DFT results

| crystal | symmetry | case | theory | remark | result |
|---|---|---|---|---|---|
| scheelite LuNbO4 | I41/a | +0.5% biaxial strain in the (001) plane | r²SCAN | - | lattice constant a 5.160 Å; lattice constant c 10.78 Å; density 7.678 g/cm³; mean distance to the nearest neighbour 1.948 Å; shortest distance from Lu to its first shell of neighbours 2.299 Å; longest distance from Lu to its first shell of neighbours 2.338 Å |
| rhombohedral Mg₃ZnSTe₃ | R3m, no. 160 | at the lattice parameters of Cd₃ZnSTe₃ | PBEsol | without LO-TO splitting | highest zone-center phonon 342 cm⁻¹ |
| cubic BaSrTiNbO₆ | F4̄3m, no. 216 | - | SCAN | - | formation energy -3.31 eV per atom |
| CsAcTeSe | R3m | - | HSE06 | - | calculated band gap 2.76 eV |
| rhombohedral CdGa₂Te₄ | R3̄m, no. 166 | at the lattice parameters of MgGa₂Te₄ | TM | - | density of states within about 0.2 eV of the Fermi level 0.136 states/eV per atom |
| tetragonal WRu₄Al₃ | I4/mmm, no. 139 | ε_[100] = -0.75%, uniaxial | MACE-MPA-0 (machine-learned potential) | - | volume 13.9 Å³ per atom |
| monoclinic InGaS₂ | P2₁/m, no. 11 | - | r²SCAN | - | mean distance from S to its nearest neighbour 2.262 Å |
| trigonal Li₂BaCaSb₂ | P3̄m1, no. 164 | - | LDA | - | lowest optical phonon at the zone centre (negative if imaginary) 74.40 cm⁻¹ |
| orthorhombic Cs₃KH₃Br | Pmmm, no. 47 | - | PBEsol | - | volume 34.7 Å³ per atom |
| rhombohedral Zn₂TiGeO₆ | R3, no. 146 | - | PBEsol | - | formation energy -2.02 eV per atom |
| hexagonal HfTi₂ | P6̄2m, no. 189 | - | PBEsol+DMFT | - | largest lasting moment of a d shell in the paramagnet 0.158 μB; largest instantaneous moment of a d shell 1.662 μB; mass enhancement of the quasiparticles 1.168 |
| orthorhombic SrNi₂Si | Pmmn, no. 59 | - | vdW-DF-cx | - | density of states within about 0.2 eV of the Fermi level 0.424 states/eV per atom |